- Zr2Mn2CGe2 in I4/mmm, #139, (100) face, 7.6 Å thick: HSE net spin moment 1.06 μB per atom
- TiV2C2 (titanium vanadium carbide), (11-20) slab, ~7 Å thick, indexed on the ordered crystal's axes, outermost Ti replaced by Zr: HSE net spin moment 0.18 μB per atom
- Sr2RhCuO6, (100) film, about 10 Å thick, with C for the outermost O: LDA (remark: doubtful) net spin moment 0.13 μB per atom
- MnFeB2 (manganese iron boride) in Amm2, #38, (010) face, 8.7 Å thick: MS-PBEl net spin moment 1.07 μB per atom
- OsO2Cl2 in I4/mmm, sheet, 1 layer: PBEsol+SOC (remark: doubtful) net spin moment 0.02 μB per atom
- Pt2VSSe5 in Cm, #8, two-dimensional structure, 2-layer-thick film: HSE06+D3(BJ) net spin moment 0.11 μB per atom
- Ti2V2GaS8 (titanium vanadium gallium sulfide) in Imm2, #44, (110) face, 14.5 Å thick: GGA-PBEsol net spin moment 0.12 μB per atom
- intermetallic VCr2 in I4/mmm, #139, (001) face, 8.6 Å thick: GGA-PBEsol net spin moment 0.63 μB per atom
- ZnRuLaSr2BaO8 in Amm2, #38: r²SCAN net spin moment 0.21 μB per atom
- intermetallic Co2Pt3 in I4/mmm, #139, (110) face, 7.6 Å thick: mBEEF net spin moment 0.99 μB per atom
- YMoO4 (yttrium molybdenum oxide) in I41/amd, #141: GGA-PBEsol net spin moment 0.16 μB per atom
- ScMnCo2C (scandium manganese cobalt carbide) in P4/mmm, #123: HSE net spin moment 1.20 μB per atom
- TaMn2Ge (tantalum manganese germanide) in Fm-3m, #225, (110) face, 10.4 Å thick: HSE net spin moment 1.48 μB per atom
- intermetallic MnFe2PtNi2 in P4mm, #99, (110) face, 5.6 Å thick: HSE (remark: not the ground state; doubtful: the cells may be in different spin or electronic states, so their differences needn't come from the stated change) net spin moment 2.13 μB per atom
- intermetallic WCo8 in I4/mmm, #139, (001) face, 7.0 Å thick: r²SCAN net spin moment 1.42 μB per atom
- YNpSb2 in P4/mmm, (110) surface, 6.1 Å film: MS1 net spin moment 0.99 μB per atom
- PuSb in Fm-3m, (001) surface, 9.2 Å film: PBEsol+SOC net spin moment 2.34 μB per atom
- CsEuS2 (cesium europium sulfide) in R-3m, #166, (11-20) face, 8.3 Å thick: GGA-PBEsol net spin moment 1.50 μB per atom
- Cr2O3, (010) film, about 8 Å thick, with Mn for the outermost Cr: HSE net spin moment 1.40 μB per atom
- NiAlS2 (nickel aluminum sulfide) in I-42d, #122, (110) face, 3.7 Å thick: r²SCAN net spin moment 0.25 μB per atom
- Ba2CoN2 (barium cobalt nitride) in C2/m, #12, (010) face, 11.2 Å thick: r²SCAN (remark: doubtful: the cells may be in different spin or electronic states, so their differences needn't come from the stated change) net spin moment 0.23 μB per atom
- NiCuF6 in R-3, (11-20) surface, 12.2 Å film: r2SCAN+rVV10 (remark: doubtful: the run may have ended in a false, metastable or unconverged electronic or spin state) net spin moment 0.37 μB per atom
- GdBiO3 (gadolinium bismuth oxide) in Cm, #8: rMS-RPBEl net spin moment 1.40 μB per atom
- intermetallic UHg2 in P6/mmm, #191, (10-10) face, 8.8 Å thick: PBEsol+SOC net spin moment 1.08 μB per atom
- Fe5AlSi4 (iron aluminum silicide) in P4/mmm, #123, (101) face, 8.1 Å thick: GGA-PBEsol net spin moment 0.34 μB per atom
- intermetallic Cr2Rh3Zn in P4/mmm, #123, (101) face, 11.3 Å thick: v2-sregTM (remark: doubtful) net spin moment 0.45 μB per atom
- SrMnNiAs2 (strontium manganese nickel arsenide) in I-4m2, #119, (100) face, 6.0 Å thick: LDA net spin moment 0.49 μB per atom
- VAlO3 (vanadium aluminum oxide) in P21/m, #11, (100) face, 9.8 Å thick: HSE (remark: not the ground state) net spin moment 0.40 μB per atom
- TiCo4Ge6 (titanium cobalt germanide), (100) slab, roughly 9 angstroms thick, using the ordered phase's crystallographic axes: r²SCAN net spin moment 0.28 μB per atom
- Cs2K2OsO4 (cesium potassium osmium oxide) in C2/m, #12, (010) face, 12.8 Å thick: r²SCAN net spin moment 0.22 μB per atom
- intermetallic ScZr2Co, (100) slab, ~9 Å thick, indexed on the ordered crystal's axes, outermost Co replaced by Ir: r²SCAN net spin moment 0.00 μB per atom
- PtFeCa2Sr2O8 in Amm2, #38: r²SCAN net spin moment 0.30 μB per atom